Computed values

hexagonal MgZrSe2 (space group P6_3/mmc)
functional: r2SCAN
distance to the next valence band: 0.00 eV

monoclinic Ca2PtGa3 (space group Cm)
functional: r2SCAN
resistivity times mean free path along worst axis: 35.3 ×10⁻¹⁶ Ω m²

RbNaI2 (space group R-3m)
functional: r2SCAN+rVV10
mean Bader basin volume (Rb): 29.8 Å³
mean Bader basin volume (Na): 10.7 Å³
mean Bader basin volume (I): 59.6 Å³

monoclinic CsAu(N3)4 (space group C2/c)
functional: r2SCAN
mean Bader basin volume (Cs): 36.5 Å³
mean Bader basin volume (Au): 22.3 Å³
mean Bader basin volume (N): 15.0 Å³

monoclinic Am5Ta2O12 (space group C2/m)
functional: r2SCAN
field gradient Vzz (Ta): -30.2 ×10²¹ V/m²
field gradient's asymmetry (Ta): 0.69
quadrupole coupling size (Ta): 2311 MHz
highest NQR line (Ta): 470 MHz

rhombohedral Rb4La3CeS8 (space group R-3m)
functional: r2SCAN+rVV10 shifted to the HSE06 gap
onset of direct absorption at 1 per μm: 5.29 eV
theoretical onset above band gap: 2.22 eV
onset of direct absorption at 10 per μm: 5.37 eV
direct absorption at 589 nm: 0.00 per μm
efficiency of an ideal solar cell 0.5 μm thick by direct absorption: 1.2 %

C26H34N2O4 (space group P1)
functional: r2SCAN+rVV10
electron mass (at 2° from [011]): 7.1 m_e
electron mass (at 10° from the normal to the bc plane): 40 m_e

tetragonal PtAu2Zn (space group P4/mmm)
functional: r2SCAN
interband ε2 (3 eV): 10
interband ε2 (5 eV): 6.0